DFT results

| Compound | Symmetry | Theory | Remark | ΔH$_f$ [eV per atom] |
|---|---|---|---|---|
| Y$_2$Zn$_6$Ge$_3$ | P$\bar{6}$2m, hexagonal | SG4 | doubtful: it includes the strain energy of another functional's geometry | -0.43 |
| ordered Cd$_{0.75}$Zn$_{0.25}$Te | Pmc2$_1$, orthorhombic | SOGGA | doubtful: it includes the strain energy of another functional's geometry | -0.31 |